DFT results

formula, space group, case, functional, remark, E_surf [J/m^2]
tetragonal sodium gold oxide Na3AuO2, P4_2/mnm, "(100) surface, 4.8 Å thick film", DFT (PBEsol), -, 0.51
monoclinic Sr2PdAg intermetallic, P2_1/m, "(010) surface, 4.6 Å thick film", HISS, doubtful: it includes the strain energy of another functional's geometry, 0.58
orthorhombic rubidium beryllium chloride RbBeCl3, Cmc2_1, "(010) surface, 6.9 Å thick film", MS2, doubtful: it includes the strain energy of another functional's geometry, 0.10
tetragonal BaCuGa3 intermetallic, I4mm, "(100) surface, 8.8 Å thick film", r2SCAN+D3(BJ)-ATM, -, 0.97
Rb2KTcO4, I-4, "(100) surface, 9.5 Å film", WC, doubtful: it includes the strain energy of another functional's geometry, 0.38
rhombohedral MgSc2Pd4Sn intermetallic, R-3m, "(11-20) surface, 6.8 Å thick film", r2SCAN meta-GGA, -, 1.24
orthorhombic scandium titanium nitride ScTiN, Pnma, "(100) surface, 5.3 Å thick film", MS-PBEl, doubtful: it includes the strain energy of another functional's geometry, 1.58
tetragonal zirconium lead oxide ZrPbO4, I4_1/a, "(110) surface, 5.5 Å thick film", r2SCAN+rVV10, -, 1.60
monoclinic Rb2HOBr, P2_1/m, "(010) surface, 8.8 Å thick film", r2SCAN+rVV10, -, 0.31
monoclinic ordered In0.5Al0.5S, C2, "(100) surface, 20.0 Å thick film", optB88-vdW, doubtful: it includes the strain energy of another functional's geometry, 0.24
BaPdCuGa2, P4/nmm, "(110) surface, 4.4 Å film", DFT (PBEsol), -, 0.83
orthorhombic tantalum niobium molybdenum phosphide TaNbMoP3, Amm2, "(010) surface, 6.5 Å thick film", PET-MAD-S 1.6 (machine-learned potential), "doubtful: the cells may differ in a second way, such as a distortion that only some of them made, so their differences needn't come from the stated change", 2.30
K2N2F, C2/m, "(010) surface, 5.7 Å film", PET-MAD-S 1.6 (machine-learned potential), -, 0.36
orthorhombic LuSeO3Cl, Pnma, "(010) surface, 10.2 Å thick film", HSE06 hybrid DFT, -, 0.39
monoclinic AgGaSTe, Cc, "(010) surface, 4.2 Å thick film", mBEEF, doubtful: it includes the strain energy of another functional's geometry, 0.18
Cd2SeTe, P4/nmm, "(100) surface, 6.2 Å film", r2SCAN+D4, doubtful: it includes the strain energy of another functional's geometry, 0.66
orthorhombic titanium tantalum germanide TiTa2Ge6, C222, "(001) surface, 20.2 Å thick film", HSE06 hybrid DFT, doubtful: it includes the strain energy of another functional's geometry, 2.18
AuNiBi2, P-3m1, "(10-10) surface, 3.8 Å film", r2SCAN+rVV10, -, 0.59
cubic TiPdNiSn intermetallic, F-43m, "(110) surface, 6.6 Å thick film", DFT-LDA, doubtful: it includes the strain energy of another functional's geometry, 1.65
tetragonal ordered PbS0.2Se0.4Te0.4, I4mm, "(110) surface, 8.8 Å thick film", GAM, doubtful: it includes the strain energy of another functional's geometry, 0.09
tetragonal Ti3Ru2 intermetallic, P4/mmm, "(101) surface, 6.0 Å thick film", r2SCAN+rVV10, -, 3.04
La2Ni2Ga, C2/c, "(010) surface, 11.0 Å film", HSEsol, doubtful: it includes the strain energy of another functional's geometry, 1.22
TiV3, P4/nmm, "(100) surface, 8.9 Å film", r2SCAN+rVV10, -, 2.57
monoclinic Y6GeTe3Se2, C2/m, "(010) surface, 12.4 Å thick film", r2SCAN+SOC, doubtful: it includes the strain energy of another functional's geometry, 0.82
monoclinic RbGeF2Cl, P2_1/m, "(010) surface, 12.0 Å thick film", HISS, doubtful: it includes the strain energy of another functional's geometry, 0.12
hexagonal Au3Cu3Ga intermetallic, P6_3/m, "(0001) surface, 11.2 Å thick film", DFT (PBEsol), -, 1.09
hexagonal BaPtZn intermetallic, P6_3/mmc, "(11-20) surface, 8.8 Å thick film", HSE06 hybrid DFT, doubtful: it includes the strain energy of another functional's geometry, 0.65
Ta2Mn, I4/mmm, "(001) surface, 9.7 Å film", MACE-MPA-0 (machine-learned potential), -, 2.53
orthorhombic manganese rhodium germanide Mn2Rh3Ge, Cmmm, "(010) surface, 6.4 Å thick film", DFT (PBEsol), -, 1.69
WAl, P4/nmm, "(110) surface, 11.5 Å film", SOGGA, -, 2.33
tetragonal Ag4Cu3 intermetallic, I4/mmm, "(001) surface, 12.6 Å thick film", DFT (PBEsol), -, 1.12
TiV5, C2/m, "(110) surface, 3.6 Å film", r2SCAN+rVV10, doubtful: it includes the strain energy of another functional's geometry, 2.93